Calculated properties

formula; system; method; remark; result
short-circuited Ru(0001)/wurtzite Al0.67Sc0.33N(0001)/Ru(0001) capacitor; 8 cation planes thick, ordered alloy with zigzag chains of the rarer cation, hcp Ru strained to fit the film, abrupt single-domain model, with 1/3 N removed for each outermost cation at its top interface; r²SCAN+rVV10; not checked against measurements; "change in mean electron barrier of both interfaces on polarization reversal (P_up − P_down) -0.43 eV; [E(P↑) − E(P↓)]/A 0.51 J m⁻²; top-electrode voltage that equalises the energies of the two polarisation states (to first order) -0.24 V"
shorted FeCAP made of (001)-oriented Pca21 Hf0.5Zr0.5O2 and W(110) electrodes; film of 8 cation layers, cation-ordered alloy, lattice-matched bcc W, sharp interfaces and one domain, cubic fluorite as the P = 0 reference, first metal plane of the top electrode made of Mo; PBEsol on r²SCAN+rVV10 geometries; not checked against measurements; "change in mean electron barrier of both interfaces on polarization reversal (P_up − P_down) -0.24 eV; [E(P↑) − E(P↓)]/A 0.16 J m⁻²"
ferroelectric Pca2_1 Hf0.5Zr0.5O2(001) film sandwiched between Ti-terminated TiN(111) electrodes under short-circuit conditions; 8 cation planes thick, ordered alloy, rock-salt TiN strained to fit the film, abrupt single-domain model, polarization counted from cubic fluorite, with Mo in place of the metal of the electrode's first plane at its top interface; LDA on r²SCAN+rVV10 geometries; not checked against measurements; "change in mean electron barrier of both interfaces on polarization reversal (P_up − P_down) 0.51 eV; [E(P↑) − E(P↓)]/A -0.97 J m⁻²"